Calculated properties

When a Bi substitutional on Ge (Bi_Ge) (next to 3 Hf and 6 Ru) in GeHfRu (Cc) (1-in-12 replacement) is calculated with DFT (PBEsol), the ΔE_sub is 2.4 eV.
We ran HSE06 hybrid DFT on an Al substitutional on Mg (Al_Mg) in Cd3MgO6Zn2 (R3) (1-in-4 replacement) and found that its ΔE_sub is -1.0 eV.
We ran DFT (PBEsol) on Si substituting for In in Ag5ZnIn (P4/mmm) (1 in 4) and found that its ΔE_sub is 0.8 eV.
We ran SOGGA on Sn substituting for Ga (site 6 of 6) in Ga3PAsSb (Pm) (1 in 12) (remark: doubtful) and found that its ΔE_sub is 1.1 eV.
We ran r2SCAN meta-GGA on Co substituting for Pd in Sc4Pd2AuIn (R-3m) (1 in 8) and found that its ΔE_sub is 1.2 eV.
When a Na substitutional on Si (Na_Si) in beta-molybdenum disilicide (1-in-18 replacement) is calculated with r2SCAN meta-GGA, the ΔE_sub is 2.8 eV.
We ran DFT (PBEsol) on a Fe substitutional on Si (Fe_Si) in BaCa2MgO8Si2 (P-3) (1-in-6 replacement) and found that its ΔE_sub is 6.4 eV.
We ran r2SCAN+D3(BJ) on a Se substitutional on B (Se_B) in B2Nb3 (P4/mbm) (1-in-12 replacement) and found that its ΔE_sub is 1.5 eV.
We ran r2SCAN meta-GGA on a Bi substitutional on Pd (Bi_Pd) (site 2 of 2) in D022 InPd3 (1-in-24 replacement) (remark: doubtful) and found that its ΔE_sub is 1.3 eV.
We ran DFT-LDA on an Al substitutional on Cu (Al_Cu) in B2 CuPd (Pm-3m) (1-in-16 replacement) (remark: doubtful: it includes the strain energy of another functional's geometry) and found that its ΔE_sub is -2.9 eV.
When a Cd substitutional on Cu (Cd_Cu) in chalcopyrite copper gallium diselenide (1-in-10 replacement) is calculated with PET-MAD-S 1.6+D3(BJ) (machine-learned potential), the ΔE_sub is -0.2 eV.
When Se substituting for S in AgHS (C2/m) (1 in 16) is calculated with r2SCAN meta-GGA, the ΔE_sub is 0.3 eV.
When a Sb substitutional on Ca (Sb_Ca) in Ca4Al6O13 (tetracalcium trialuminate) (I-43m) (1-in-8 replacement) is calculated with PET-OMat-S (machine-learned potential), the ΔE_sub is 5.8 eV.
We ran DFT (PBEsol) on a La substitutional on Sm (La_Sm) in B2Ru3Sm (P6/mmm) (1-in-6 replacement) and found that its ΔE_sub is -0.1 eV.
When Mn substituting for Cu (site 1 of 2) in kesterite Cu2ZnGeS4 (I-4) (1 in 8) is calculated with SCAN+rVV10 (remark: doubtful: it includes the strain energy of another functional's geometry), the ΔE_sub is 0.1 eV.
We ran DFT (PBEsol) on a Cd substitutional on Ca (Cd_Ca) (16-fold site) in Ca3PdZn8 (C2/m) (1-in-9 replacement) and found that its ΔE_sub is 0.5 eV.